First-principles data

Task: estimate the SevenNet-l3i5 (machine-learned potential) result for Co2ZrSi3 [I4/mmm].
Answer: lowest zone-center optical phonon frequency (negative if imaginary) 65.12 cm-1

Task: estimate the SevenNet-0 (machine-learned potential) result for ZnNiRhMn [Pmmm].
Answer: lowest zone-center optical phonon frequency (negative if imaginary) 72.06 cm-1

Q: What does PET-OMat-S (machine-learned potential) give for Ag3W5 [Cmm2]?
A: The lowest zone-center optical phonon frequency (negative if imaginary) is -42.94 cm-1.

Task: estimate the DFT-PBEsol result for Ti5Ni4Pt [P4/mmm].
Answer: lowest zone-center optical phonon frequency (negative if imaginary) 48.33 cm-1

Q: What does MACE-MPA-0 (machine-learned potential) give for ZnHf5 [P4/mmm]?
A: The lowest zone-center optical phonon frequency (negative if imaginary) is 55.39 cm-1.

Task: estimate the DFT-PBEsol result for IrRu8 [I4/mmm].
Answer: lowest zone-center optical phonon frequency (negative if imaginary) 142.8 cm-1

Q: What does DFT (LDA) give for Bi2AsSeCl [I-4m2]?
A: The lowest zone-center optical phonon frequency (negative if imaginary) is -77.44 cm-1.

Q: What does DFT-PBEsol give for CaAg2Ge [Fm-3m]?
A: The lowest zone-center optical phonon frequency (negative if imaginary) is 80.65 cm-1.